Calculated properties

zinc-blende GaAs, tin-copper pair (Sn_Ga–Cu_Ga), charge -1, atom: Cu with 4 As at 2.35 Å, part of the defect | r2SCAN | Cu Bader charge q (ground state): 0.18 e
Ni1 Si2 (space group Fm-3m), copper diffusion via vacancies, replacing silicon, with a silicon-site vacancy as its partner | r2SCAN | net Bader charge of the Cu atom in the transition state: 0.17 e | local magnetic moment on Cu in the transition state: 0 Bohr magnetons | relaxation volume at the saddle point: -9.3 Å^3 | nearest copper-nickel distance at the transition state: 2.31 Å | nearest copper-silicon distance at the transition state: 2.55 Å
N1 Ta1 (space group P-62m), copper diffusion via vacancies, replacing tantalum, with a tantalum-site vacancy as its partner | r2SCAN | QTAIM charge of Cu in the ground-state configuration: 0.54 e | m_Cu, lowest-energy state: 0 Bohr magnetons | relaxation volume Ω_rel of the lowest-energy state: -5.0 Å^3 | shortest Cu-N distance in the lowest-energy state: 2.04 Å
Cu3Sn (space group Pmmn), D0a structure, axes b < c < a | r2SCAN | net Bader atomic charge of Cu, site with 8 Cu plus 4 Sn nearest neighbors: -0.09 e | Bader charge of Sn on the site beside 12 Cu: 0.27 e
Cu2O (space group Pn-3m), Cl on O's site next to Na on Cu's site, charge +1, atom: Cu with 2 O at 1.98 to 1.99 Å and 4 Cu at 2.38 to 2.58 Å, 2.6 Å from the defect | r2SCAN | Cu Bader charge q (ground state): 0.45 e | defect-induced change in the Bader charge on copper: -0.10 e
clean Cu(110) surface, surface Cu atom (bonded to H and 7 Cu; 0.1 Å above the adsorbate-free surface's top heavy atom; one of 2 alike) beside the adsorbed product of the step NH3 → NH2* + H* (NH3 dissociates at a bond to H), θ = 0.93 nm⁻² | r²SCAN on r²SCAN+rVV10 geometries (remark: the product may have lower forms) | ground-state q_Bader(Cu): 0.11 e | Cu Bader charge (core-hole state, incl. hole charge): 0.58 e
Al1 Ir1 (space group Pm-3m), copper incorporated on the iridium sublattice (Cu_Ir) | r2SCAN | QTAIM atomic charge q(Cu): -0.73 e | Cu site moment, m(Cu): 0 Bohr magnetons | relaxation volume: -1.2 Å^3 | d_min(Cu-Al): 2.54 Å | d_min(Cu-Ir): 3.01 Å
Au (space group Fm-3m), copper diffusion via vacancies, replacing gold, with a gold-site vacancy as its partner | r2SCAN | net Bader charge of the Cu atom in the transition state: 0.42 e | local magnetic moment on Cu in the transition state: 0 Bohr magnetons | relaxation volume at the saddle point: -8.7 Å^3 | nearest copper-gold distance at the transition state: 2.55 Å